LAK on r2SCAN geometries gives an O atom (bonded to 1 In, 1 Ga and 1 Zn; 3.14 Å from the defect) at interstitial H (charge +1; as a hydroxyl; nearest metals Zn at 2.4 Å, Ga at 2.5 Å, Ga at 2.5 Å, In at 2.6 Å and In at 3.0 Å) in InGaZnO4 (amorphous, low density, 5.53 g/cm³) (remark: such values missed their lab check; a learned potential made the glass) a nuclear quadrupole coupling constant C_Q of ¹⁷O of 5.41 MHz.